Task: estimate the PBEsol on r2SCAN geometries result for P-for-W substitution in amorphous W$_2$N (site-averaged) (remark: not checked against measurements; a learned potential made the glass; some hops differ from the host atom's; sites were chosen for an easy hop of the host's atom).
Answer: solute–vacancy binding energy for an adjacent W vacancy (positive = attraction) 0.16 eV

Task: estimate the GGA-PBEsol result for the band of the W-F stretch of F bonded to W (one mode per cell) at the reacting site after the step WF6 → WF5* + F* on pristine Ru(0001) slab (lateral cell size 1.0 nm²) (remark: such values missed their lab check in r2SCAN+rVV10; the product may have lower forms).
Answer: harmonic wavenumber 671 cm-1

Q: What does HSE give for F on O's site next to Sc on Hf's site in HfO2 (space group Pca21) (charge +1, spin 1/2, on the O site with 3 Hf at a mean 2.10 Å, about C1 symmetry, nucleus: Hf with 7 O at 2.03 to 2.24 Å, 2.24 Å from the atom with the most spin) (remark: a lower, rearranged state exists; the electron may be partly the host's own; the isotropic part lacks core polarization)?
A: The ¹⁷⁷Hf HFC principal value A$_{ii}$ (lowest in magnitude) is -14.2 MHz, the ¹⁷⁷Hf HFC principal value A$_{ii}$ (second largest in magnitude) is -15.4 MHz and the principal component of A(¹⁷⁷Hf) with the largest absolute value is -16.7 MHz.

Task: estimate the r²SCAN result for an In atom (bonded to 5 O; 3.45 Å from the defect) at interstitial H (charge -1; as H on metal; nearest metals Ga at 1.6 Å, Zn at 1.8 Å, In at 2.5 Å, Zn at 2.7 Å and Ga at 3.1 Å) in amorphous multicomponent oxide with In, Ga and Zn cations in a mole ratio of 4:1:1 (remark: such values missed their lab check, which had only other elements; a learned potential made the glass; usually not the lowest form at this charge; includes a lasting rearrangement of the glass; the sign means little, as η is near 1).
Answer: indium-115 quadrupolar coupling C_Q 183 MHz and η (EFG) 0.94

Task: estimate the HSE result for substitutional Zn (ZnC) in carbon (space group #227) (charge 0, spin 1, about C2v symmetry, nucleus: C with 4 C at 1.49 to 1.56 Å, 1.49 Å from the atom with the most spin, mean of 4 alike).
Answer: A$_{iso}$(¹³C) -7.80 MHz, ¹³C anisotropic hyperfine parameter b (A∥ = a + 2b) 1.14 MHz, atomic spin population (Voronoi partitioning) 0.006 electrons, s contribution to the site's PAW-sphere spin magnetisation -0.002 electrons and integrated p spin density inside the atomic PAW sphere -0.003 electrons

Task: estimate the rev-vdW-DF2 result for an ordered monolayer of the thiol C11H24OS (R-SH → RS* + H*, R = 11-hydroxyundecyl, H* on a surface anion) on bare rutile TiO2(110) (remark: this kind of calculation missed its lab check; sensitive to the slab's thickness; at one density or more, not every molecule is bonded to the surface; at one density or more, protons moved, so the layer isn't quite the equation's product).
Answer: most stable coverage by energy per molecule (among 2.61, 3.49 and 5.23) 3.49 molecules/nm²

Task: estimate the r2SCAN-D4//ωB97X-D3(BJ) result for the product complex (PC) for Ta(CH$_3$O)$_5$ + HCOOH → Ta(CH$_3$O)$_4$(HCOO) + CH$_3$OH (protolysis, gas phase) (singlet spin state) (remark: not checked against measurements).
Answer: enthalpy at 298 K with respect to the infinitely separated reactants -117.3 kJ/mol

Q: What does harmonic transition-state theory on RPBE//rev-vdW-DF2 give for dissociation of adsorbed SiH$_2$Cl$_2$ into SiH$_2$Cl* and Cl* on Si-terminated CoSi$_2$(111) bearing 1.3 ⁱPr-amd per nm² (1.49 nm² cell, iPr-amd: N,N'-diisopropylacetamidinate) (remark: the reactant is unbound in this method, so this means little)?
A: The log10 k$_{fwd}$ (s⁻¹) at 200 °C is -8.5, the log10 k$_{fwd}$ (s⁻¹) at 300 °C is -5.0 and the log10 k$_{fwd}$ (s⁻¹) at 400 °C is -2.5.

Task: estimate the PBEsol ΔSCF on r2SCAN+rVV10 geometries result for a C atom (bonded to H and 2 C, and to W of the surface; one of 2 alike) of intact adsorbed (benzene)(1,3-cyclohexadiene)ruthenium on pristine tungsten (110) substrate (0.88 nm⁻² coverage) (remark: not checked against measurements; partly dissociated, with a bond stretched by over 18%).
Answer: core-level C 1s binding-energy shift (relative to C bonded to H, 2 C and Ru in gaseous Ru(C6H6)(chd), a mean over 6 such atoms, after adding the adsorbate-free surface's work function) -1.67 eV

Task: estimate the PBE0-D3(BJ)//ωB97X-D3(BJ) result for the gas-phase dissociative electron attachment e⁻ + VPhCl3 → VPhCl2 + Cl⁻ (remark: not checked against measurements).
Answer: thermochemical reaction threshold ΔE(0 K) -0.16 eV

Task: estimate the HSE06 on r2SCAN geometries result for an O vacancy holding one H (charge 0; as H on metal; the missing O was bonded to 3 In; nearest metals In at 1.8 Å, In at 2.3 Å, In at 2.3 Å, Zn at 3.1 Å and In at 3.5 Å) in non-crystalline In-Zn oxide of metal composition In:Zn = 2:1 (remark: not checked against measurements; a learned potential made the glass; it may ionize in a larger cell; this form is never the stable one in HSE06).
Answer: RMS field spread σ$_B$ of the whole In, Ga and H EPR hyperfine pattern about its center of gravity 266.7 mT, standard deviation of the complete electron paramagnetic resonance line shape from hyperfine coupling to all indium, gallium and hydrogen nuclei but the single largest contributor 88.8 mT and participation ratio P of the spin distribution (~170-atom cell, whole cell = 1) 0.057

Task: estimate the harmonic transition-state theory on optB88-vdW//rev-vdW-DF2 result for the reaction Hf(NH3)Br2* → Hf(NH2)Br2* + H* on Hf/N-terminated HfN(100) (remark: the same calculation in rev-vdW-DF2 missed its lab check on barriers; the barrier may be too low, as DFT didn't follow the whole path).
Answer: log10 k$_{fwd}$ (s⁻¹) at 200 °C 7.1, log10 k$_{fwd}$ (s⁻¹) at 300 °C 8.0, log10 k$_{fwd}$ (s⁻¹) at 400 °C 8.6 and log10 of the reverse reaction rate per site in s⁻¹ at unit coverages and 300 °C -2.7